Calculations on orthorhombic copper germanium sulfide [#44] (+4.5% (100) biaxial strain, out-of-plane dimension fixed) with DFT-r2SCAN yield a mean distance to the nearest neighbour of 2.308 Å, a shortest distance from Ge to its first shell of neighbours of 2.259 Å and a longest distance from Ge to its first shell of neighbours of 2.402 Å.
With DFT (LDA), we obtain for tetragonal Os<sub>2</sub>ScGe<sub>2</sub> [#139] a formation energy of -0.25 eV/atom.